| compound | case | method | log10(k1/s⁻¹), forward step, T = 200 °C | log10(k1/s⁻¹), forward step, T = 300 °C | log10(k1/s⁻¹), forward step, T = 400 °C | log10(k_rev/s⁻¹) at 300 °C, per site at unit coverages | common logarithm of the reaction probability per molecule striking the surface from the gas at 300 °C |
|---|---|---|---|---|---|---|---|
| elementary reaction Ru(acac)3(ads) → Ru(CH₃C(O)CHC(CH₂)O)(acac)2(ads) + H(ads) on the Ru(101̄5) surface | acac: acetylacetonate | harmonic transition-state theory on RPBE//rev-vdW-DF2 | 6.0 | 7.1 | 7.9 | 4.5 | -2.3 |